Simulation summary

formula; symmetry; case; functional; CBM effective mass [m0]
W₃Mo₂S₅Se₅; No. 8; two-dimensional crystal, N = 2 layers; r²SCAN+D3(BJ)-ATM; 0.42
tin platinum sulfide (Sn₃Pt₂S₁₀); No. 12; -; r²SCAN+D3(BJ); 0.71